Simulation summary

Compound; Space group; Functional; Volume per atom [Å3/atom]
monoclinic Y4SnGe3; #8; DFT (PBEsol); 23